HRhS2 [Pmn2_1], sheet, 1 layer thick by rVV10 → heat of formation -0.37 eV/atom
TiCrC [R3m], (11-20)-oriented surface, 10.3 Å slab by MS-B86bl → D(E) averaged from about 0.2 eV below to about 0.2 eV above E_F 0.812 states/eV per atom
Y3In3SeS5 [Cm] by DFT-PBEsol → hole conductivity effective mass (directional harmonic mean) 0.294 mₑ, shear modulus (VRH average) 21.29 GPa, E_VRH 54.07 GPa, Γ-point frequency of the computational cell's topmost phonon branch 255.7 cm⁻¹, ΔE_mix vs. R3m YInSe2 and R3m YInS2 0.370 meV/atom, Poisson's ratio ν_H in the Hill approximation 0.270
ZrPd2O6 [P-31m], Ir-on-Pd substitution (Ir_Pd), 1 of 6 replaced by DFT (r2SCAN) → net μ_spin per cell 1 μB, maximum spin magnetic moment on a single atom 0.523 μB